Calculated properties

clean (110) surface of tungsten in comparison with amorphous SiO2 bearing 4.1 OH per square nanometer, initial uptake of tetrakis(dimethylamido)zirconium after the inhibitor acetylacetone (enol) (100 Pa; a layer with a one-molecule gap in each cell wherever it stays), precursor at 10 Pa; transition-state theory on optB88-vdW//r²SCAN+rVV10 (no better than guessing on published processes) (remark: r2SCAN+rVV10 missed its lab check on sticking probabilities; first steps on ideal surfaces, not a film's selectivity; one patch of a glass that a learned potential made; the slab has a lower form; this approach missed its lab check on selectivity; uptake on SiO2 may be too high; uptake on W(110) is rough); log10 of the uptake rate on W(110) over that on SiO2 (150 °C): -4.3; log10 of the uptake rate on W(110) over that on SiO2 (250 °C): -5.6; log10 of the uptake rate on W(110) over that on SiO2 (350 °C): -6.4